First-principles data

Sc2Si3 (space group Immm, orthorhombic) / GGA-PBEsol / volume 16.6 Å³ per atom
SnV2S5Te (space group P3m1, trigonal), +1% biaxial strain in the (0001) plane / r2SCAN+D3(BJ) / volume 20.6 Å³ per atom
Ru3Ge (space group Fm-3m, cubic) / SCAN+rVV10 (remark: doubtful) / volume 13.8 Å³ per atom
ScAl6GaN8 (space group P3m1), +1.2% uniaxial strain along [0001] / r²SCAN / volume 11.1 Å³ per atom